Ru(acac)3 adsorbed on Mo(110), with half a layer of O in threefold hollows (2×1), non-dissociative adsorption, θ = 0.55 nm⁻² / r2SCAN+rVV10 (remark: not checked against measurements; partly dissociated, with a bond stretched by over 18%) / adsorption energy, defined as E(adsorbate/surface) − E(surface) − E(free adsorbate): -2.03 eV
SiMe3F adsorbed on fluorinated monoclinic HfO2(-111), with 18.3 F per nm², non-dissociative adsorption, θ = 0.76 nm⁻² / r2SCAN+rVV10 (remark: the surface is metastable, as it has a lower form; a bond of the surface opens) / shortest F-Hf bond length between adsorbate and surface: 2.22 angstrom / maximum change in Si–F bond length upon adsorption: 0.088 angstrom / maximum change in Si–C bond length upon adsorption: -0.015 angstrom
α-cristobalite SiO2(101) with 4.9 single silanols per nm², reaction Hf-O-H* + SiH(NMe2)3 → Hf-O-SiH(NMe2)2* + HNMe2 (next cycle's ligand exchange; following O-H* + HfCl4 → O-HfCl3* + HCl and then O-HfCl3* + H2O → O-HfCl2(OH)* + HCl and then O-HfCl2(OH)* + H2O → O-HfCl(OH)2* + HCl and then O-HfCl(OH)2* + H2O → O-Hf(OH)3* + HCl; the grafted Hf is bonded to one O and one OH of the surface), 1.63 nm² cell / rev-vdW-DF2//r2SCAN+rVV10 (remark: not checked against measurements) / ΔE$_{ads}$ before reaction (negative if bound): -1.04 eV / reaction energy ΔE, separated reactants → separated products: -1.06 eV / energy of reaction from isolated reactants to isolated products, at the best site identified: -1.27 eV / product-complex energy relative to the separated reactants (products adsorbed, not yet desorbed): -1.55 eV / product desorption energy: 0.49 eV
gas-phase reaction Zr(CH2tBu)(NMe2)3 → Zr(NMe2)3 + CH2tBu / ωB97M-V//PBE0-D3(BJ) (remark: not checked against measurements) / bond strength as the dissociation enthalpy at T = 298 K: 301.4 kJ/mol / ΔG (298 K, 1 bar): 242 kJ/mol / ΔG (500 K, 1 bar): 200 kJ/mol / ΔG (700 K, 1 bar): 158 kJ/mol
amorphous In-Zn-O with In:Zn = 5:1, O atom (bonded to 4 In at 2.08 to 2.59 Å), undefected host, quenched structure no. 1 / r²SCAN (remark: such values missed their lab check; a learned potential made the glass) / C_Q (e²qQ/h) of ¹⁷O: -4.26 MHz / quadrupole asymmetry parameter η: 0.85
amorphous Ga-Zn-O with Ga:Zn = 1:2, O atom (neighbours Ga at 1.87 Å (which has 3 O), Zn at 1.94 Å (5 O), Zn at 2.02 Å (4 O), Zn at 2.32 Å (4 O); 2.11 Å from the defect) at an O vacancy holding one H (charge 0; as H on metal; the missing O was bonded to 1 Ga and 2 Zn; nearest metals Zn at 1.4 Å, Zn at 2.0 Å, Ga at 2.6 Å, Ga at 3.2 Å and Zn at 3.5 Å) / LAK on r2SCAN geometries (remark: a learned potential made the glass; this form is never the stable one in HSE06) / N$_s$↑ − N$_s$↓ in the atom's PAW sphere: 0.003 electrons / α minus β p-electron population in the atom's PAW sphere: 0.066 electrons
zinc blende aluminum arsenide (#216), substitutional Ga impurity at the Al site, charge state 0, defect concentration 1×10²⁰ cm⁻³, T = 300 K, within the RTA / r2SCAN + T-matrix and Boltzmann transport (remark: this method missed its lab check) / phonon frequency at 50% thermal conductivity accumulation: 2.0 THz / phonon MFP Λ at κ$_{cum}$/κ$_L$ = 50%: 240 nm
a-In–Ga–Zn–O with cation ratio In:Ga:Zn = 1:1:2, O atom (bonded to 2 In and 1 Ga at 1.85 to 2.20 Å), undefected host, quenched structure no. 1 / HSE06 on r2SCAN geometries (remark: such values missed their lab check; a learned potential made the glass) / C_Q (e²qQ/h) of ¹⁷O: 4.32 MHz